| Crystal | Symmetry | Method | Remark | NH3 dissociation barrier starting from the gas-phase molecule at the r2SCAN level [eV] |
|---|---|---|---|---|
| LiSr2Ge2(20-1) surface | C2/m | r2SCAN | on (20−1), with the saddle 0.05 eV below the gas | 0.00 |